CdMgTe₂ (P4/mmm, no. 123); DFT-LDA (remark: without LO-TO splitting); maximum zone-center phonon frequency (no LO-TO splitting) 165 cm-1
Na₂Li₂SSe (P4mm, no. 99); PET-OMat-S (machine-learned potential) (remark: without LO-TO splitting); maximum zone-center phonon frequency (no LO-TO splitting) 413 cm-1
K2CdCl2Br2 (I4/mmm), on the lattice of Rb2CdCl2Br2; PET-OMat-S+D3(BJ) (machine-learned potential) (remark: without LO-TO splitting); maximum zone-center phonon frequency (no LO-TO splitting) 240 cm-1
Ba₃CaN₂O (P4/mmm, no. 123); DFT (PBEsol) (remark: without LO-TO splitting); maximum zone-center phonon frequency (no LO-TO splitting) 375 cm-1
W₂Rh (Fd3̄m, no. 227), on the lattice of Cr2Rh; DFT (PBEsol) (remark: without LO-TO splitting); maximum zone-center phonon frequency (no LO-TO splitting) 453 cm-1
HfZrTi₂S₈ (P3m1, no. 156); MACE-MPA-0+D3(BJ) (machine-learned potential) (remark: without LO-TO splitting); maximum zone-center phonon frequency (no LO-TO splitting) 347 cm-1
LiZn2AlSe4 (I-4); r2SCAN meta-GGA (remark: without LO-TO splitting); maximum zone-center phonon frequency (no LO-TO splitting) 384 cm-1
beta-barium hexafluorozirconate, +3% biaxial strain in the (001) plane; PET-OMat-S (machine-learned potential) (remark: without LO-TO splitting); maximum zone-center phonon frequency (no LO-TO splitting) 533 cm-1
V₄Au₂CN (P3̄m1, no. 164); PET-OMAD-S (machine-learned potential) (remark: without LO-TO splitting); maximum zone-center phonon frequency (no LO-TO splitting) 712 cm-1
YScIn2N4 (R3m); DFT (PBEsol) (remark: without LO-TO splitting); maximum zone-center phonon frequency (no LO-TO splitting) 590 cm-1
MgCd₂ZnSe₄ (R3m, no. 160); r2SCAN+D3(BJ) (remark: without LO-TO splitting); maximum zone-center phonon frequency (no LO-TO splitting) 312 cm-1
CdSnF₆ (P312, no. 149), on the lattice of MgSnF6; DFT (PBEsol) (remark: without LO-TO splitting); maximum zone-center phonon frequency (no LO-TO splitting) 616 cm-1